Calculated properties

formula  symmetry  case  method  remark  effective activation energy of Ir vacancy diffusion along the c axis at 300 °C (formation + migration) [eV]  effective activation energy of Si vacancy diffusion along the c axis at 300 °C (formation + migration) [eV]  apparent c-axis diffusion activation energy at 300 °C, Ir antisite–vacancy complex mechanism, formation plus migration [eV]  apparent c-axis diffusion activation energy at 300 °C, Si antisite–vacancy complex mechanism, formation plus migration [eV]  effective diffusion activation energy parallel to c at 300 °C, divacancy mechanism, including formation and migration terms [eV]  Q_eff (Ir interstitial, ∥ c, 300 °C), formation plus migration [eV]
Ir1 Si1  Pnma, orthorhombic  Si-rich by 0.2 at.%  r2SCAN + dilute-defect thermodynamics  this method missed its lab check on diffusion in compounds; the perfect crystal would probably distort at 0 K; a lower path may exist; the crystal distorts easily, so it may depend on the cell; may not be converged with the cell's size  3.24  5.09  9.88  3.29  5.15  5.81